Computed values

Formula, Case, Method, Net Bader charge on the adsorbate [e], Vacuum level shift on adsorption [eV]
Mo(CO)6 adsorbed on α-quartz SiO2(0001) with 9.7 × 10¹⁴ geminal silanols per cm², 0.70 intact molecules per nm², r2SCAN+rVV10, -0.01, -0.07